Calculations on monoclinic Ba₃Ca₂Si₂N₆ (#15) with DFT (r2SCAN) yield a magnetic moment of 0.00 μB/atom. With r2SCAN+rVV10, we obtain for CdAl4Sb4S (I-4) a magnetic moment of 0.00 μB/atom. With r2SCAN+rVV10, we obtain for trigonal Cu₆I₅Br (#156) a magnetic moment of 0.00 μB/atom. With DFT (r2SCAN), we obtain for monoclinic CaMoB₃ (#11) a magnetic moment of 0.00 μB/atom. With r2SCAN+rVV10, we obtain for rhombohedral Li₅Zr₃Se₈ (#166) a magnetic moment of 0.00 μB/atom. With r2SCAN+rVV10, we obtain for B3 aluminium arsenide a magnetic moment of 0.00 μB/atom. Calculations on trigonal La₄Se₂Br₃ (#164) with r2SCAN+rVV10 yield a magnetic moment of 0.00 μB/atom. Calculations on trigonal CaAu₆Bi₂ (#156) with DFT (r2SCAN) yield a magnetic moment of 0.00 μB/atom. Calculations on orthorhombic Mn₂CoB₂ (#65) with DFT (r2SCAN) yield a magnetic moment of 1.39 μB/atom. With r2SCAN+rVV10, we obtain for Ti2PSe2 (R-3m) a magnetic moment of 0.00 μB/atom. With r2SCAN+rVV10, we obtain for CrWSe4 (P-6m2) (remark: the magnetic order is undecided) a magnetic moment of 0.00 μB/atom. With DFT (r2SCAN), we obtain for orthorhombic Ga₂SnO₄ (#40) a magnetic moment of 0.00 μB/atom. Calculations on spinel ZnGa2O4 (Fd-3m) with r2SCAN+rVV10 yield a magnetic moment of 0.00 μB/atom. With DFT-PBEsol, we obtain for Hf4CN3 (R-3m) a magnetic moment of 0.00 μB/atom. With DFT (r2SCAN), we obtain for cubic CdCr₂Te₄ (#227) a magnetic moment of 0.86 μB/atom. Calculations on trigonal CaCd₂P₂ (#164) with DFT (r2SCAN) yield a magnetic moment of 0.00 μB/atom. Calculations on Pr2Mn3CoGe4 (P-4m2) with DFT-PBEsol (remark: 4f moments left out) yield a magnetic moment of 0.17 μB/atom. With DFT (r2SCAN), we obtain for KBr (Pm-3m) a magnetic moment of 0.00 μB/atom. With hybrid DFT (HSE06), we obtain for monoclinic In₂V₂O₇ (#8) a magnetic moment of 0.18 μB/atom. Calculations on tetragonal MnNi₄Ga₃ (#123) with DFT (r2SCAN) yield a magnetic moment of 0.00 μB/atom. Calculations on orthorhombic CuP₂Se (#61) with DFT (r2SCAN) yield a magnetic moment of 0.00 μB/atom. With DFT (r2SCAN), we obtain for hexagonal SrAgP (#194) a magnetic moment of 0.00 μB/atom. Calculations on trigonal Ba₄Nb₂O₉ (#150) with DFT (r2SCAN) yield a magnetic moment of 0.00 μB/atom. Calculations on rhombohedral Sc₃Tl₄ (#148) with DFT (r2SCAN) yield a magnetic moment of 0.00 μB/atom. With DFT (r2SCAN), we obtain for B2 CaCd (#221) a magnetic moment of 0.00 μB/atom. Calculations on monoclinic RbLiFe₂Si₄O₁₂ (#5) with r2SCAN+U yield a magnetic moment of 0.00 μB/atom. With DFT (r2SCAN), we obtain for tetragonal Ir₅Sn₇ (#107) a magnetic moment of 0.00 μB/atom. With DFT (r2SCAN), we obtain for orthorhombic Sr₂Mn₂O₅ (#55) a magnetic moment of 0.00 μB/atom. Calculations on trigonal Ba₃P₆O₆N₈ (#147) with DFT (r2SCAN) yield a magnetic moment of 0.00 μB/atom. With r2SCAN+rVV10, we obtain for laitakarite (Bi₄Se₃) a magnetic moment of 0.00 μB/atom. With DFT (r2SCAN), we obtain for rhombohedral ScAsO₃ (#161) a magnetic moment of 0.00 μB/atom. Calculations on CaNi3Zn2 (Cmmm) with DFT (r2SCAN) yield a magnetic moment of 0.00 μB/atom.